Q: What does DFT (PBE) give for a sheet of GeSSe (+2.4% uniaxial strain in its plane, at right angles to a shortest lattice vector)?
A: The lowest zone-centre optic mode frequency (negative when imaginary) is 111.2 1/cm.

Task: estimate the CHGNet 0.3.0 (machine-learned potential) result for cubic Pb2TiSnO6 (space group Fm-3m) (uniaxially strained by +3% along [001]).
Answer: E_strained − E_unstrained 5.841 meV per atom and σ (uniaxial, tension positive) 4.767 GPa